Calculated properties

r²SCAN run on MgPt7Ge2 (I4/mmm) finished: shear elastic modulus = 60 GPa, Young's modulus of elasticity = 163 GPa
r²SCAN+rVV10 run on Cs2TeO4 (cesium tellurate) (#62) finished: formation enthalpy = -1.6 eV/atom
r²SCAN run on CuGaTeS (#24) finished: shear elastic modulus = 31 GPa, Young's modulus of elasticity = 81 GPa
AMSET without the carriers' screening of phonons (r²SCAN's bands fitted to HSE06's, with spin-orbit coupling) run on BaZnCl4 (Pnna) finished: POP share of the total hole scattering rate at 600 K (pure crystal) = 99 %, p-type power factor anisotropy at 600 K (AMSET, best-axis peak over worst-axis value at the same doping) = 3.2, p-type PF_max (AMSET, best axis, 600 K) = 0.5 μW/(cm K²), p-type conductivity at p = 10¹⁹ cm⁻³ and 600 K (AMSET) = 0.00 S/cm, μp from AMSET at 600 K and 10¹⁹ holes/cm³ = 0.0 cm²/(V s)